Cu4GaGe (Imma)
functional: DFT-PBEsol
density of states within about 0.4 eV of the Fermi level: 0.227 states/eV per atom
shear modulus (Hill average): 54.86 GPa
Young's modulus (Hill average): 145.1 GPa
Poisson's ratio (Hill average): 0.322

ScTiCo4Ga6 (Amm2)
functional: vdW-DF-cx
remark: doubtful: the average over energy may be far from the value at the Fermi level itself, and can even change the other way
density of states within about 0.4 eV of the Fermi level: 0.671 states/eV per atom

Ta5Nb3W8 (Cmm2), Hf substituting for Ta (Hf_Ta) (site 5 of 5), 20% Hf substitution
functional: SG4
density of states within about 0.4 eV of the Fermi level: 0.817 states/eV per atom

CsK2ScP2O8 (P-3m1), Sr substituting for K (Sr_K), on 1 of 4 sublattice sites
functional: DFT-r2SCAN
substitution energy: 0.86 eV